Computed values

Calculations on ScBiNa2S4 (P2/m, No. 10) with r2SCAN meta-GGA yield a formation energy relative to the convex hull of 19 meV/atom, a cohesive energy per atom of 3.96 eV per atom, a ρ of 4.03 g cm⁻³ and a DFT+SOC formation energy of -1.383 eV per atom. Calculations on UNb2O6 (C2/m) with r2SCAN+U yield a formation energy relative to the convex hull of 43 meV/atom and a ρ of 7.24 g cm⁻³.